Crystal	Case	Method	Remark	Result
MoO₂Cl₂ on Si-terminated Mo₃Si(110) with a preadsorbed CH₃ density of 7.4 × 10¹⁴ cm⁻²	1.35 nm² cell	rev-vdW-DF2	the surface itself rearranges; the layer rearranges into a higher form than its reference, and a lower one may exist; the layer has a lower arrangement that the search missed	shortest Mo(adsorbate)–Mo(surface) bond length 2.46 angstrom; closest Mo(ads)–Si(surf) contact 2.76 angstrom; closest Cl(ads)–Si(surf) contact 2.38 angstrom; closest O(ads)–Si(surf) contact 1.76 angstrom; closest O(ads)–Mo(surf) contact 2.18 angstrom; r_max(Mo–Cl), adsorbate-internal bonds 2.51 angstrom
Mo(CO)6 adsorbed on Mo(321) precovered with 10.8 H per nm²	1.67 nm² cell	rev-vdW-DF2	it may split as it lands	shortest Mo(adsorbate)–Mo(surface) bond length 2.94 angstrom; closest C(ads)–Mo(surf) contact 2.07 angstrom; closest O(ads)–Mo(surf) contact 2.09 angstrom; r_max(Mo–C), adsorbate-internal bonds 2.46 angstrom; r_max(C–O), adsorbate-internal bonds 1.42 angstrom